DFT results

amorphous InGaZnO4, Ga atom (bonded to 5 O at 1.86 to 2.24 Å), defect-free, quenched sample 6 by DFT-r2SCAN (remark: such values missed their lab check; a learned potential made the glass) -> quadrupole coupling C_Q of ⁷¹Ga -21.9 MHz, field-gradient asymmetry η 0.26